{"formula": "AgSn", "sg": "P4mm", "xc": "PET-MAD-S 1.6 (machine-learned potential)", "energy per atom referenced to the CsCl-type structure [meV atom⁻¹]": -73.09}
{"formula": "PdIn", "sg": "C2/m", "xc": "WC", "remark": "doubtful: it includes the strain energy of another functional's geometry", "energy per atom referenced to the CsCl-type structure [meV atom⁻¹]": -0.080}
{"formula": "TaCu", "sg": "P4/mmm", "xc": "AM05", "remark": "doubtful: it includes the strain energy of another functional's geometry", "energy per atom referenced to the CsCl-type structure [meV atom⁻¹]": -73.07}
{"formula": "VNi", "sg": "I4_1/amd", "xc": "RPA@PBEsol", "remark": "doubtful: it includes the strain energy of another functional's geometry", "energy per atom referenced to the CsCl-type structure [meV atom⁻¹]": -44.17}
{"formula": "L10 FeNi", "sg": "P4/mmm", "xc": "MEAM (force field)", "energy per atom referenced to the CsCl-type structure [meV atom⁻¹]": -74.17}
{"formula": "NiAl", "sg": "P2_13", "xc": "SevenNet-0 (machine-learned potential)", "energy per atom referenced to the CsCl-type structure [meV atom⁻¹]": 25.79}
{"formula": "PdCu", "sg": "Pnma", "xc": "PET-OMat-S (machine-learned potential)", "energy per atom referenced to the CsCl-type structure [meV atom⁻¹]": 22.75}